Calculated properties

- LiInCr4O8 (F-43m, cubic): r2SCAN+U ΔHf -2.31 eV per atom
- Gd3SnO (Pm-3m, cubic): DFT (r2SCAN) ΔHf -1.59 eV per atom
- SrCu4P3 (P4/mmm, tetragonal): DFT (r2SCAN) ΔHf -0.46 eV per atom
- MgInTiS4 (Imma, orthorhombic): DFT (r2SCAN) ΔHf -1.29 eV per atom
- NdPS4 (I41/acd, tetragonal): DFT (r2SCAN) ΔHf -1.26 eV per atom
- Th4OsRhTe2 (P2/m, monoclinic): r2SCAN+rVV10 ΔHf -1.06 eV per atom
- BaLaGe2 (Cmcm, orthorhombic): DFT (r2SCAN) ΔHf -0.83 eV per atom
- Zr5Co19P12 (P-62m, hexagonal): DFT (r2SCAN) ΔHf -0.84 eV per atom
- KCu(SO4)2 (C2/m, monoclinic): DFT (r2SCAN) ΔHf -1.39 eV per atom
- Co2Ir (Immm): DFT (r2SCAN) ΔHf 0.05 eV per atom
- NaSr3IrO6 (R-3c): DFT (r2SCAN) ΔHf -2.31 eV per atom
- Sr2CuTiSe5 (Cmc21, orthorhombic): DFT (r2SCAN) ΔHf -1.46 eV per atom
- Sc2Mg2Ag3Zn (P-4m2, tetragonal): DFT (r2SCAN) ΔHf -0.28 eV per atom
- MgSc2MoO6 (P1): r2SCAN+U ΔHf -3.15 eV per atom
- LaAuS (R-3m, rhombohedral): r2SCAN+rVV10 ΔHf -1.61 eV per atom
- Ba3SiN3H (Cmce, orthorhombic): DFT (r2SCAN) ΔHf -1.03 eV per atom
- BaPd4Ga4 (I4/m, tetragonal): DFT (r2SCAN) ΔHf -0.67 eV per atom
- Sr3Ca2Au2 (C2/m, monoclinic): DFT (r2SCAN) ΔHf -0.51 eV per atom
- LaMg2 (P63/mmc, hexagonal): DFT (r2SCAN) ΔHf -0.14 eV per atom
- ordered YbIn1.5Ga0.5 (P3m1, trigonal): DFT (r2SCAN) ΔHf -0.57 eV per atom
- NiCl6F2 (C2/m, monoclinic): r2SCAN+U+rVV10 ΔHf -0.60 eV per atom
- monoclinic terbium oxide hydroxide: DFT (r2SCAN) ΔHf -2.88 eV per atom
- VO(H2PO4)2 (P4/ncc): r2SCAN+U ΔHf -1.97 eV per atom
- Mg3CrTa3N8 (R-3m, rhombohedral): DFT (r2SCAN) ΔHf -1.17 eV per atom
- Cs4Ru2OCl10 (Pbca, orthorhombic): r2SCAN+rVV10 ΔHf -1.64 eV per atom
- YAu4Bi (P6/mmm, hexagonal): DFT (r2SCAN) ΔHf -0.45 eV per atom
- Ca2Pt2Cu (C2/c, monoclinic): DFT (r2SCAN) ΔHf -0.80 eV per atom
- ZnGe2F6 (C2/c, monoclinic): r2SCAN+rVV10 ΔHf -2.27 eV per atom
- BaRhIn (P21/c, monoclinic): DFT (r2SCAN) ΔHf -0.51 eV per atom
- BaSm2NiO5 (Immm, orthorhombic): r2SCAN+U ΔHf -3.07 eV per atom
- PtGaSi (P4/nmm, tetragonal): DFT (r2SCAN) ΔHf -0.57 eV per atom
- FrPd2Sb (Pmmn, orthorhombic): r2SCAN+rVV10 ΔHf -0.46 eV per atom